Calculations on gold(I) oxide (space group P4/nmm, No. 129) (nonmagnetic calculation) with r2SCAN+rVV10 yield a cell volume per atom of 16.5 Å³ per atom.
With r²SCAN, we obtain for AcAg₃Sc₂O₆ (space group P6₃/mcm, No. 193) a cell volume per atom of 16.0 Å³ per atom.
With r²SCAN, we obtain for Pd3AgSe (space group Pa-3) a cell volume per atom of 16.4 Å³ per atom.
With r²SCAN, we obtain for Na₂OsF₇ (space group P2₁/c, No. 14) a cell volume per atom of 15.2 Å³ per atom.